First-principles data

compound  symmetry  case  functional  remark  d(Bi–C) to the closest C atom [Å]  k_stretch(Bi–C) for the nearest C [eV/Å²]  distance from Bi to each of its 2nd to 4th closest C neighbours [Å]  radial force constant kr between Bi and each of the 2nd to 4th closest neighbouring C atoms [eV/Å²]
C  Fd-3m  Bi on C's site, neutral, 1 unpaired electron  HSE06 hybrid DFT  from a small supercell, whose images affect the defect strongly  1.95  34.1  1.95  30.9